rev-vdW-DF2//r²SCAN+rVV10 run on Si(111) with one F on each top Si atom, etch step F2(g) → F (on a further Si) + F (on its neighbour Si and a further Si), with the surface's Si-Si parted (the first reaction of F2 near the Si-Si back bond of (*Si)3SiF), 1.15 nm² cell (remark: not checked against measurements) finished: adsorption energy before reaction (negative if bound) = -0.07 eV, reaction energy (from the separated reactants to the product) = -5.35 eV
HSE06-D3(BJ)//r²SCAN+rVV10 run on α-cristobalite SiO2(101) with 4.9 single silanols per nm², reaction O-H* + TiBr4 → O-TiBr3* + HBr (first ligand exchange), 1.63 nm² cell (remark: not checked against measurements) finished: adsorption energy before reaction (negative if bound) = -0.84 eV, reaction energy (from the separated reactants to the separated products) = -0.44 eV, reaction energy (from the separated reactants to the adsorbed products, before desorption) = -0.90 eV, desorption energy of the gaseous product = 0.46 eV